DFT results

With GGA-PBEsol, we obtain for Na substituting for Sn in NiAs-type PtSn (space group P63/mmc) (1 in 16) a substitutional energy of 1.16 eV. Calculations on a substitutional aluminum impurity at the zinc site in Gd2ZnO4 (gadolinium zinc oxide) (space group C2/m, #12) (1 in 4) with GGA-PBEsol yield a substitutional energy of -2.23 eV. Calculations on Cd substituting for In in Hf2TiInC (space group P2/m) (1 in 6) with HSE (remark: doubtful: it includes the strain energy of another functional's geometry) yield a substitutional energy of 0.28 eV. With HSE, we obtain for Cu substituting for Au in CaAuGa6 (space group P4/mmm) (1 in 4) a substitutional energy of 0.38 eV. Calculations on a substitutional tin impurity at the cadmium site in intermetallic Ba2Cd (space group I4/mmm, #139) (1 in 9) with rev-vdW-DF2 (remark: doubtful: it includes the strain energy of another functional's geometry) yield a substitutional energy of -0.75 eV. With PET-MAD-S 1.6 (machine-learned potential), we obtain for a substitutional zinc impurity at the silicon site (next to 5 Ir and 4 Ta) in TaIrSi (tantalum iridium silicide) (space group P21/m, #11) (1 in 12) a substitutional energy of 1.67 eV. With r²SCAN, we obtain for a substitutional zinc impurity at the tantalum site in cubic potassium tantalate (1 in 8) a substitutional energy of 11.88 eV. With HSE, we obtain for a substitutional gold impurity at the nickel site in gamma′-trinickel aluminide (space group Pm-3m, #221) (1 in 24) (remark: doubtful) a substitutional energy of 0.58 eV. With MS1, we obtain for Cd substituting for Mg in BaMgPdZn (space group R3m) (1 in 8) (remark: doubtful: it includes the strain energy of another functional's geometry) a substitutional energy of 0.05 eV. Calculations on Ga substituting for In in InSnSb2 (space group R-3m) (1 in 7) with r2SCAN+SOC (remark: doubtful: it includes the strain energy of another functional's geometry) yield a substitutional energy of 0.35 eV. Calculations on a substitutional cadmium impurity at the gallium site in Ba2InGaO5 (barium indium gallium oxide) (space group Ima2, #46) (1 in 4) with optB86b-vdW (remark: doubtful: it includes the strain energy of another functional's geometry) yield a substitutional energy of 4.11 eV. With r²SCAN, we obtain for a substitutional copper impurity at the gallium site in MAX-phase CGaMo2 (1 in 8) a substitutional energy of 0.91 eV. Calculations on a substitutional palladium impurity at the rhodium site in intermetallic RuRhCo (space group P3m1, #156) (1 in 9) with BEEF-vdW (remark: doubtful: it includes the strain energy of another functional's geometry) yield a substitutional energy of 0.28 eV. Calculations on a substitutional copper impurity at the platinum site (10-fold site) in MoPt2Si3 (molybdenum platinum silicide) (space group Pmc21, #26) (1 in 8) with r²SCAN yield a substitutional energy of 1.59 eV. With MACE-MPA-0 (machine-learned potential), we obtain for Y substituting for Ir in NbIr (space group P4/mmm) (1 in 16) a substitutional energy of 2.82 eV. Calculations on a substitutional selenium impurity at the astatine site (22-fold site) in AtBaH2 (space group Cm, #8) (1 in 8) with HSE (remark: doubtful: it includes the strain energy of another functional's geometry) yield a substitutional energy of 2.45 eV. With r²SCAN, we obtain for a substitutional cadmium impurity at the magnesium site (site 1 of 2) in intermetallic Mg3HfAu4 (space group P4/mmm, #123) (1 in 12) a substitutional energy of 0.76 eV. With LDA, we obtain for a substitutional calcium impurity at the silver site in AgAs2Ga3Se2 (space group P-4m2, #115) (1 in 4) (remark: doubtful: it includes the strain energy of another functional's geometry) a substitutional energy of -2.75 eV. With r2SCAN+D3(BJ)-ATM, we obtain for As substituting for Te (site 1 of 6) in ScBi2SbTe6 (space group Pm) (1 in 24) (remark: doubtful: it includes the strain energy of another functional's geometry) a substitutional energy of 1.13 eV. Calculations on a substitutional bismuth impurity at the antimony site in BaLaSb (barium lanthanum antimonide) (space group I4/mmm, #139) (1 in 10) with SCAN+rVV10 (remark: doubtful: it includes the strain energy of another functional's geometry) yield a substitutional energy of 0.28 eV. Calculations on a substitutional germanium impurity at the aluminum site (site 2 of 7) in intermetallic WAl4 (space group Cm, #8) (1 in 24) with optB88-vdW (remark: doubtful: it includes the strain energy of another functional's geometry) yield a substitutional energy of 0.65 eV. With PET-OMAD-S (machine-learned potential), we obtain for a substitutional magnesium impurity at the scandium site in intermetallic YScAl4 (space group F-43m, #216) (1 in 8) a substitutional energy of 1.26 eV. With GGA-PBEsol, we obtain for a substitutional germanium impurity at the platinum site in CaF2-type platinum dialuminide (1 in 16) (remark: doubtful) a substitutional energy of 1.83 eV. With GGA-PBEsol, we obtain for Ta substituting for Mo (site 1 of 2) in LiAlMo2O8 (space group P-1) (1 in 8) (remark: doubtful: the cell isn't fully relaxed) a substitutional energy of -0.32 eV.